Calculated properties

hexagonal ScH$_{2}$Cl in P6/mmm, hexagonal, (11$\bar{2}$0)-oriented surface, slab thickness = 7.1 Å by LDA => E$_{surf}$ 0.75 J/m²